[HSE06//r2SCAN+rVV10] adatom–rest-atom Si(111)(2×2) dosed from the pristine state to 7.8 adsorbed HBr per nm², reaction HBr(g) → HBr(surface, split or whole), surface unit cell of 1.53 nm² (remark: r2SCAN+rVV10 missed its lab check on metals; a rebuilt layer, which a real surface needn't reach): mean reaction energy (from zero up to this coverage) = -1.62 eV, mean reaction energy (from 5.9 per nm² up to this coverage) = -0.15 eV
[RPBE on r2SCAN geometries] initially bare monoclinic HfO2(-111), after adding 10.7 HF per nm², one impact of a neutral 25 eV Ar atom, incidence along the surface normal, lateral distance 1.26 Å to the H atom 0.3 Å below the top and 1.79 Å to the F atom 0.2 Å below the top, slab temperature 0 K (remark: not checked against measurements; a longer run might end differently; one trajectory, not a mean): lasting energy change (of the relaxed slab and whatever left it, at rest, over the untouched slab and the free projectile) = 2.10 eV
[r2SCAN] Al-for-Ta substitution at the (10-12) twin interface in WC-type TaN, energetically preferred site, 0.69 nm² of boundary area per solute atom: shortest Al-N distance from the solute = 2.03 Å, shortest Al-Ta distance from the solute = 2.76 Å, Bader charge of the Al solute = 2.11 e, Voronoi volume of the Al solute = 12.4 Å³
[HSE06] alpha-quartz silicon dioxide (P3221, #154), C–Na defect pair (C_Si–Na_i), charge 0, spin 1/2, about C1 symmetry, nucleus: Si with 4 O at 1.60 to 1.65 Å, 2.65 Å from the atom with the most spin (remark: the isotropic part lacks core polarization): principal ²⁹Si hyperfine value (smallest in size) = -16.0 MHz, principal ²⁹Si hyperfine value (middle in size) = -16.1 MHz, principal ²⁹Si hyperfine value (largest in size) = -22.1 MHz